{"formula": "scandium indium aluminum nitride ScInAl2N4", "sg": "C2/m, No. 12", "xc": "PET-OMat-S (machine-learned potential)", "remark": "without LO-TO splitting", "highest Γ-point phonon frequency [1/cm]": 630}